Ba$_2$MgCu$_3$As$_4$ [P$\bar{4}$m2], neutral missing copper atom (5-fold site), 30 atoms per supercell, pure elements as reference
functional: r²SCAN
defect formation enthalpy ΔH$_f$: 0.56 eV

(11$\bar{2}$0) YZrCu$_2$Ga$_2$ surface [P$\bar{6}$m2], 8.5 Å slab
functional: optB88-vdW
density of states within about 0.2 eV of the Fermi energy: 0.947 states/eV per atom

CaNiGa2 [Cmcm], (001) surface, 6.9 Å film
functional: r2SCAN+rVV10
surface energy γ: 1.39 J/m^2

Co$_4$Ni$_2$Cu [P3m1]
functional: PBEsol+DMFT
max. long-lived d moment (PM state): 0.944 Bohr magnetons
max. d-shell μ$_{inst}$: 1.647 Bohr magnetons

O1-NiO$_2$, magnesium-on-nickel substitution, on 1 of 9 sublattice sites
functional: rVV10
total spin moment per cell: 2 Bohr magnetons
highest spin moment of any atom: 0.217 Bohr magnetons

V$_2$Co$_3$NiSi$_6$ [R3m]
functional: PBEsol
density of states within about 0.4 eV of the Fermi energy: 0.443 states/eV per atom

TiAl$_3$ [R$\bar{3}$m], neutral missing aluminum atom (next to 9 Al and 3 Ti), supercell size: 36 atoms
functional: r²SCAN
density of states within about 0.4 eV of the Fermi energy: 0.560 states/eV per atom

SrSn5Te6 [C2/m], Al substituting for Sn (site 3 of 3), 1 in 15
functional: r²SCAN
avg. dopant–NN distance (6 neighbors): 3.015 Å

Y2Ni2Ga [Immm], (010) surface, 10.6 Å film
functional: r²SCAN
theoretical VBM–CBM gap: 0.00 eV

SrRh$_6$Ge$_3$Si [P$\bar{6}$m2], neutral antisite silicon on the rhodium sublattice (5-fold site), 33 atoms per supercell, pure elements as reference
functional: SevenNet-l3i5 (machine-learned potential)
defect formation enthalpy ΔH$_f$: 0.81 eV

Zr$_3$Nb$_2$Sn$_3$ [P6$_3$/mcm]
functional: HSE06
density of states within about 0.4 eV of the Fermi energy: 0.510 states/eV per atom

cubic Laves phase TaCo$_2$, molybdenum-on-cobalt substitution, on 1 of 16 sublattice sites
functional: r²SCAN
lattice parameter a: 6.803 Å
avg. dopant–NN distance (6 neighbors): 2.459 Å
ΔV/V (per-atom volumes): 2.140 %